{"compound": "cubic Laves phase SrPd2", "space_group": "Fd-3m", "system": "(110) surface, ending in half a plane of Pd over SrPd", "method": "r2SCAN", "tensile surface stress τ averaged over in-plane directions [N/m]": 0.9}
{"compound": "ScRh2Ge", "space_group": "I4/mmm", "system": "(112) surface, ending in ScRh2Ge over ScRh2Ge", "method": "r2SCAN", "tensile surface stress τ averaged over in-plane directions [N/m]": 2.5}
{"compound": "Sc-Zn compound Sc2Zn3", "space_group": "Cmcm, #63", "system": "(021) slab, top layer ScZn, then Zn", "method": "r2SCAN", "tensile surface stress τ averaged over in-plane directions [N/m]": 0.5}
{"compound": "Ba6Y2W3O18", "space_group": "R-3m", "system": "(0001) surface, ending in Ba over 3 O", "method": "r2SCAN", "tensile surface stress τ averaged over in-plane directions [N/m]": 0.1}
{"compound": "Mn3Ta2S8 (manganese tantalum sulfide)", "space_group": "Pbam, #55", "system": "(010) slab, top layer S, then Mn and S", "method": "r2SCAN", "tensile surface stress τ averaged over in-plane directions [N/m]": 0.2}
{"compound": "C12H12Cl4Cu2N6", "space_group": "C2/c", "system": "(001) surface, ending in H over CH, H (out of CuH), C (out of C2H), C, Cl, N, C, CH (out of C2H), Cu (out of CuH), C and NH2Cl", "method": "r²SCAN+rVV10", "tensile surface stress τ averaged over in-plane directions [N/m]": 0.3}
{"compound": "Pb6S5 (lead sulfide)", "space_group": "C2/m, #12", "system": "(131) slab, top layer Pb6S5, then Pb6S5", "method": "r²SCAN+rVV10", "tensile surface stress τ averaged over in-plane directions [N/m]": -0.2}
{"compound": "potassium hexachlororuthenate(IV) (K2RuCl6)", "space_group": "C2/m, #12", "system": "(100) slab, top layer Cl, then K", "method": "r²SCAN+rVV10", "tensile surface stress τ averaged over in-plane directions [N/m]": 0.0}
{"compound": "Ta3S2", "space_group": "Aem2", "system": "(010) surface, ending in S over Ta", "method": "r2SCAN", "tensile surface stress τ averaged over in-plane directions [N/m]": 1.6}
{"compound": "PbSb2Te4(10-14)", "space_group": "R-3m, #166", "system": "top layer Te, then Sb", "method": "r²SCAN+rVV10", "tensile surface stress τ averaged over in-plane directions [N/m]": 0.3}
{"compound": "gadolinium titanate (Gd2Ti2O7)", "space_group": "Cmc21, #36", "system": "(010) slab, top layer O, then Gd", "method": "r2SCAN", "tensile surface stress τ averaged over in-plane directions [N/m]": 1.3}
{"compound": "Cu2MgSnTe4 (copper magnesium tin telluride)", "space_group": "P-42m, #111", "system": "(001) slab, top layer a half-occupied layer of Cu, then 2 Te", "method": "r²SCAN+rVV10", "tensile surface stress τ averaged over in-plane directions [N/m]": 0.1}